1. dehydrated amorphous SiO2 with strained, exposed Si sites and 1.4 free OH/nm², Al atom (in C2H6Al; bonded to 2 C, and to 2 O of the surface) of the adsorbed product of the step O-H* + AlMe3 → O-AlMe2* + CH4, areal coverage of 0.69 per square nanometer: HSE06 ΔSCF on r2SCAN+rVV10 geometries (remark: not checked against measurements; one small patch, and a learned potential made the glass; the surface is metastable, as it has a lower form; the product may have lower forms) core-level Al 2p3/2 binding-energy shift (relative to Al bonded to 3 C in gaseous AlMe3) -0.29 eV
2. gas-phase dissociative ionization e⁻ + GaCl2(SMe) → GaCl2 + SMe⁺ (rearranged) + 2 e⁻: ωB97M-V//ωB97X-D3(BJ) (remark: not checked against measurements) thermochemical threshold energy at 0 K 11.10 eV
3. InAs (space group F-43m), under a constant hydrostatic tension of 2 GPa, in tension along [111], other stresses relaxed, stress and strain counted from the hydrostatic state: RPBE true tensile stress (at 1% tensile strain) 0.68 GPa, true tensile stress (at 2.5% tensile strain) 1.63 GPa, true tensile stress (at 5% tensile strain) 3.05 GPa, true tensile stress (at 7.5% tensile strain) 4.18 GPa, true tensile stress (at 10% tensile strain) 4.90 GPa, true tensile stress (at 11.9% tensile strain) 5.08 GPa
4. ordered Hf0.5Zr0.5O2 (space group Pc), Hf-site W next to an interstitial H atom, polar orthorhombic phase, Hf and Zr in alternate (001) planes, charge -1, spin 1, about C1 symmetry, nucleus: W with 1 H at 1.70 Å and 6 O at 2.05 to 2.20 Å, part of the defect and with the most spin: DD-PBE0 on HSE06 geometries (remark: transition-metal guests' couplings missed their lab check; the orbital term is left out, and may be large; the isotropic part lacks core polarization) axial ¹⁸³W hyperfine coupling b (A∥ = a + 2b) 12.4 MHz
5. perovskite BaTiO3 with 1 Ba replaced by La and 1 O by N in a supercell of 8 formula units, space group Cm, lowest-energy configuration sampled, fully relaxed at zero pressure: DD-PBE0 on r2SCAN+rVV10 geometries (remark: not checked against measurements) theoretical band gap 2.93 eV
6. Si(100)-(2×1), with one OH and one H on each dimer, and every OH on the same side of the row, band of the symmetric Hf-Cl stretch of Cl bonded to Hf (mixed with the motion of the slab's own bonds; one mode per cell) at the reacting site after the step O-H* + O-HfCl3* → (O)2HfCl2* + HCl (earlier: HfCl4 binds at O-H and loses Cl as HCl), 1.2 nm² cell: rev-vdW-DF2 (remark: the product may have lower forms) mean length of the stretching bonds 2.342 Å
7. oxidation of the Si-Si bond in the silicon cluster model Si(OH)3-Si(SiH3)3 by H2O2 in aqueous solution, 3 additional explicit water molecules, 1 M etchant, stepwise oxidation: r2SCAN-D4/SMD//B3LYP-D4 (remark: this method missed its lab check; in ωB97M-V/SMD it lies below a neighboring minimum, so is no barrier from that side) Gibbs energy of the first transition state relative to the separated reactants (Si-O forms and H transfer, 25 °C) 59.4 kJ/mol
8. Co(acac)3 adsorbed on Si-terminated CoSi2(111) precovered with 6.1 Co per nm², 1.49 nm² cell, acac: acetylacetonate: RPBE//rev-vdW-DF2 (remark: the same calculation in rev-vdW-DF2 missed its lab check on clean surfaces) adsorption energy (negative if bound) 0.98 eV, change in adsorption energy from the clean surface (positive if weaker) -0.56 eV
9. bare θ-TaN(0001), ending in Ta, F atom (in F4Mo; bonded to Mo; one of 2 alike) of reacted MoF6 (split into F4Mo (on Ta) and 2 × F (on Ta)), areal coverage of 1.12 per square nanometer: RPBE ΔSCF on r2SCAN+rVV10 geometries (remark: its lab check passed, but had no case like this; the surface is metastable, as it has a lower form; other products may be lower) core-level F 1s binding energy (from the Fermi level, calibrated to one measured line) 683.98 eV
10. cassiterite (tin(IV) oxide), O-site N, total magnetic moment 0 μB for q = +5 and 1 μB for q = +4: HISS (remark: it has rearranged away from the named sites; the same atoms are lower as another defect; an unsure charge correction; from an extrapolated curve; such barriers missed their lab check, and real ones can be far lower) classical capture barrier from the configuration-coordinate curves (electron capture at charge +5) 0.34 eV
11. dissociation of adsorbed CH3CH2I into adsorbed CH2CH2I and H on Cl-precovered Ru(0001) (5.9 Cl atoms per nm²), simulation cell of 1.02 nm² in the surface plane: harmonic transition-state theory on optB88-vdW//rev-vdW-DF2 (remark: the same calculation in rev-vdW-DF2 missed its lab check on clean surfaces' barriers; the barrier may be too high, as the path starts above the reactants' lowest state; any barrier to entering the layer is left out) log10 of the reaction probability per collision from the gas (300 °C, if the layer doesn't block it) -3.6
12. m-zirconium(IV) oxide, interstitial C atom, M_tot = 0 μ_B at q = 0, M_tot = 1 μ_B at q = -1, metastable state at q = 0: hybrid DFT (HSE06) (remark: one charge is never the lowest (negative U); such values missed their lab check) relaxation energy (charge 0, from the geometry of charge -1) 1.50 eV, Huang Rhys factor (charge 0, from the geometry of charge -1) 41, effective phonon energy (charge 0, along the 0/-1 configuration coordinate) 33 meV, relaxation energy (charge -1, from the geometry of charge 0) 1.43 eV, Huang Rhys factor (charge -1, from the geometry of charge 0) 32, effective phonon energy (charge -1, along the 0/-1 configuration coordinate) 40 meV
13. amorphous InGaZnO4 of low density (5.24 g/cm³), O atom (bonded to 3 In; to 4 In without the defect; 3.60 Å from the defect) at an O vacancy with one H 4.2 Å away (charge -1; as H on metal; the missing O was bonded to 2 In and 1 Zn; the metals nearest to the vacant site are In at 1.6 Å, In at 1.8 Å, Zn at 2.2 Å, Zn at 2.6 Å and In at 3.4 Å): HSE06 on r2SCAN geometries (remark: such values missed their lab check; a learned potential made the glass; metals trap two of the electrons, and in HSE06 such forms are almost never as stable as charge +1) quadrupole coupling C_Q of ¹⁷O 5.11 MHz
14. Y on Hf's site near the interface of monoclinic HfO2(001) on amorphous SiO2, distance from interface 2 into m-HfO2: 0.9 Å, site bonded to 7 oxygen atoms: TASK (remark: one site in one model; a metastable level in HSE06; involves a charge at which the stack's own anions bond to each other; the same calculation in HSE06 missed its lab check) transition level above valence band of monoclinic HfO2 (+1/0) 0.60 eV
15. SiMe3(NMe2) adsorbed on fluorinated rutile GeO2(110), with 5.6 terminal F and 5.6 bridging F per nm², adsorbed without dissociation, 0.93/nm²: r2SCAN+rVV10 (remark: the gap nearly closes, so it's sensitive to the cell and method) shortest nonbonded distance from adsorbate H to surface F 2.38 Å, largest change in Si-N bond length on adsorption 0.045 Å, largest change in Si-C bond length on adsorption -0.012 Å, largest change in C-N bond length on adsorption -0.010 Å
16. the reaction Al(CH3)2Cl* → Al(CH3)Cl* + CH3* on Al-terminated θ-CuAl2(001) precovered with 3.8 (Cp) per nm², 1.83 nm² cell: harmonic transition-state theory on RPBE//rev-vdW-DF2 (remark: the surface itself rearranges; an adsorbed state may be short-lived; the barrier may be far too high, as the path may not begin at the reactant's lowest pose; the layer rearranges into a higher form than its reference, and a lower one may exist; the search may have missed a lower arrangement of the layer; may be too fast, as any rise to the separated fragments isn't counted) log10 of the forward rate constant in s⁻¹ (200 °C) -14.4, log10 of the forward rate constant in s⁻¹ (300 °C) -10.0, log10 of the forward rate constant in s⁻¹ (400 °C) -6.9
17. beta-gallium sesquioxide (space group C2/m), Ga-site Cd, charge +1, spin 1, on the Ga site with 6 O at a mean 2.00 Å, about Cs symmetry: hybrid DFT (HSE06) net spin on all the Cd atoms 0.19 electrons, net spin on all the Ga atoms -0.03 electrons, net spin on all the O atoms 1.84 electrons
18. ordered AlSb0.75As0.25 (space group P-43m), Al-site vanadium, ordered compound, μ_i set to the pure elements: hybrid DFT (HSE06) (remark: a hybrid suits this metal reservoir poorly; not checked against measurements) formation energy with Fermi level in mid gap 0.64 eV, most stable charge with Fermi level in mid gap 0.00 e, formation energy with Fermi level at valence band top (charge 0) 0.64 eV, formation energy with Fermi level at valence band top (charge -1) 1.52 eV
19. 2H-MoTe2 (P63/mmc) with S on 6.25% of the Te sites (1.6×10²¹ cm⁻³), bulk layered crystal, periodic array of neutral dopants, at the undoped r2SCAN+rVV10 lattice, no spin-orbit coupling: TASK on r2SCAN+rVV10 geometries (remark: not checked against measurements) energy of the conduction valley at K relative to the band edge (undoped host) 0.027 eV, change on doping in the energy of the conduction valley at K relative to the band edge -0.144 eV, depth of the valence valley at K below the valence band edge (undoped host) 0.038 eV, change on doping in the depth of the valence valley at K below the valence band edge 0.104 eV
20. aminated (001) surface of monoclinic HfO2 with 3.8 bridging NH2 and 3.8 bridging OH groups per nm², surface Hf atom (bonded to 6 O, and to O of the adsorbate; 1.6 Å below the adsorbate-free surface's top heavy atom) beside reacted CoCp(CO)2 (turned into C7H7CoNO2 (with NH2 from the slab, on Hf)), areal coverage of 0.95 per square nanometer: r2SCAN+rVV10 (remark: the surface is metastable, as it has a lower form; other products may be lower) shortest bond length Hf-O 1.99 Å, longest bond length Hf-O 2.22 Å, bond length Hf-O (to the adsorbate) 2.27 Å
21. bare anatase TiO2(101), C atom (bonded to H and 2 C; one of 5 alike) of intact adsorbed aniline, coverage 0.86 per nm²: r2SCAN ΔSCF on r2SCAN+rVV10 geometries (remark: not checked against measurements) core-level C 1s binding-energy shift (relative to C bonded to H and 2 C in gaseous aniline, a mean over 5 such atoms) 0.11 eV, initial-state part of the C 1s shift (relative to C bonded to H and 2 C in gaseous aniline, a mean over 5 such atoms) 1.21 eV, final-state (screening) part of the C 1s shift (relative to C bonded to H and 2 C in gaseous aniline, a mean over 5 such atoms) -1.10 eV
22. lone Pd adatom at a square-microfaceted A step on Pt(111): transition-state theory on r2SCAN+rVV10 with PBEsol's prefactor (remark: this method missed its lab check on barriers; the slab's magnetism may be an artefact) rate per path of hopping along the step's foot (25 °C) 49 s⁻¹, rate per path of hopping along the step's foot (100 °C) 7800 s⁻¹, rate per path of hopping along the step's foot (250 °C) 2.6e+06 s⁻¹, rate per path of hopping along the step's foot (400 °C) 6.3e+07 s⁻¹
23. S_O near the a-HfO2/monolayer MoS2 interface, within a-HfO2, 5.5 Å beyond interface 2, first shell of 3 Hf: HSE06+D3(BJ) (remark: one site in one model; a metastable level; not converged with the cell's size; its depth differs with its charge; this method missed its lab check) transition level above valence band of amorphous HfO2 (+3/+2) 1.62 eV, transition level below conduction band of amorphous HfO2 (+3/+2) 3.94 eV
24. aqueous cleavage of the Si-N bond of Si(OPO(OH)2)(OH)2-NHSiH3 (a cluster model of nitride in phosphoric acid) by H3PO4 with H3O⁺, microsolvated by 3 additional H2O, c(preassociated etchant) = 1 mol/L, competing associative path, not the lowest path found: ωB97M-V/SMD//B3LYP-D4 (remark: this method missed its lab check; ωB97M-V's Si-N barriers are far below those from measured etch rates) Gibbs energy barrier at 25 °C (largest rise from the reactants or any minimum reached first) 31.3 kJ/mol
25. Cr at the Σ19 (116)[1-10] symmetric tilt grain boundary in bcc Mo, one solute atom per 0.61 nm²: DFT (r2SCAN) (remark: only its sign was checked against measurements) Rice-Wang change in the work of separation per solute atom (negative if embrittling) (solute at its most stable site on either fracture surface) -0.09 eV, change in the work of separation per area (solute at its most stable site on either fracture surface) -0.02 J/m²
26. the aqueous cleavage of the Si-Si bond of SiH3-SiH3 (a cluster model of silicon) by OH⁻, 1 further explicit water, etchant at 1 mol/L, associative path: ωB97M-V/SMD//B3LYP-D4 (remark: this method missed its lab check; with so few waters the separated reactants lie too high, so the etchant seems too reactive) Gibbs energy of the reactant complex relative to the separated reactants (25 °C) 26.5 kJ/mol, Gibbs energy of the first transition state relative to the separated reactants (Si-O forms, 25 °C) 35.1 kJ/mol, Gibbs energy of the first intermediate relative to the separated reactants (adduct, 25 °C) 10.2 kJ/mol, Gibbs energy of the second transition state relative to the separated reactants (Si-Si breaks, 25 °C) 19.8 kJ/mol, Gibbs energy of the second intermediate relative to the separated reactants (with the bond broken and a new group on the center, 25 °C) -9.0 kJ/mol, Gibbs energy of the third transition state relative to the separated reactants (H transfer, 25 °C) -4.6 kJ/mol
27. amorphous gallium zinc oxide with an atomic Ga:Zn ratio of 1:1, Zn atom (with a share of the trapped electrons; neighbours O at 1.87, 2.13 and 2.18 Å; nearest metal Ga at 2.48 Å; 1.41 Å from the defect) at an O vacancy (charge 0; the missing O was bonded to 1 Ga and 2 Zn; nearest metals Zn at 1.4 Å, Ga at 1.7 Å, Zn at 1.9 Å, Ga at 3.1 Å and Ga at 3.4 Å): DFT (r2SCAN) (remark: a learned potential made the glass) gain of s electrons in the atom's sphere (relative to the same atom without the defect) 0.08
28. (10-14)-oriented MgCl2 surface, reaction Mg* + 2 Cl* + CH3SH(g) → Mg vacancy + MgCl(SCH3)(g) + HCl(g) at a top Mg atom (originally bonded to 5 Cl), lateral cell area of 1.56 nm²: RPBE//r2SCAN+rVV10 (remark: r2SCAN+rVV10 missed its lab check on which materials etch) overall reaction energy per atom removed 2.82 eV
29. elementary step N2H4* ⟶ NH2NH* + H* on an Ir(211) surface precovered with hexafluoroacetylacetonate at 1.6 nm⁻², 1.82 nm² cell, hfac: hexafluoroacetylacetonate: optB88-vdW//rev-vdW-DF2 (remark: the same calculation in rev-vdW-DF2 missed its lab check on clean surfaces' barriers; the clean surface's cell may differ in width) energy of the transition state less that on the clean surface, both relative to the gas -0.30 eV
30. amorphous Si:H at 10 at.% H concentration (cell composition H12Si108), reaction Si-H + H2S → Si-SH + H2 of one molecule with one Si-H bond, at a representative 1.5 Å bond whose attacked Si binds 1 H and 3 Si and whose leaving H binds 1 Si: r2SCAN+rVV10 (remark: this method missed its lab check on reaction energies; a learned potential made the glass; some cells of the glass have a lower form) free energy of reaction (each gas at 1 bar, with the by-product removed to the gas, 25 °C) -0.06 eV, free energy of reaction (each gas at 1 bar, with the by-product removed to the gas, 400 °C) 0.09 eV, free energy of reaction (each gas at 1 bar, with the by-product removed to the gas, 900 °C) 0.24 eV
31. B replacing one Ge atom near the interface of the GeO2/Ge(001) stack after H addition, located in Ge, interface 1 at a distance of 3.6 Å: HISS (remark: one site in one model; shallow levels aren't counted) stable charge with the Fermi level at the VBM of Ge 0.00 e, stable charge with the Fermi level at the CBM of Ge -1 e
32. InGaZnO4 (space group R3m) doped with 1.4×10²¹ cm⁻³ S on 2.78% of the O sites, Ga, Zn in separate layers, ordered array of neutral dopants, site adjacent to 1 Ga and 3 Zn atoms, undoped-host r2SCAN cell, site point group Cs, SOC off: LAK on r2SCAN geometries (remark: not checked against measurements; another form is close in energy, and other methods may prefer it) shift on doping of the lowest level into which the valence band edge splits -0.311 eV, spectral weight of the lowest level into which the valence band edge splits 29 %, shift on doping of the second-lowest level into which the valence band edge splits 0.228 eV, spectral weight of the second-lowest level into which the valence band edge splits 60 %